{"compound": "In-Ga-Zn-O glass (cation ratio In:Ga:Zn = 57:33:10)", "method": "r²SCAN+rVV10", "remark": "a learned potential made the glass; this method failed its lab check; its conductivities tend to be low", "Allen–Feldman thermal conductivity κAF at T = 100 K [W/(m·K)]": 0.443, "Allen–Feldman thermal conductivity κAF at T = 150 K [W/(m·K)]": 0.575, "Allen–Feldman thermal conductivity κAF at T = 200 K [W/(m·K)]": 0.664, "Allen–Feldman thermal conductivity κAF at T = 250 K [W/(m·K)]": 0.726, "Allen–Feldman thermal conductivity κAF at T = 400 K [W/(m·K)]": 0.820, "Allen–Feldman thermal conductivity κAF at T = 500 K [W/(m·K)]": 0.847}
{"compound": "Ge–Te–Se–S glass (13 at.% Ge, 8 at.% Te, 53 at.% Se and 26 at.% S)", "method": "r²SCAN", "remark": "a learned potential made the glass", "total dielectric constant (electronic + ionic)": 8.104}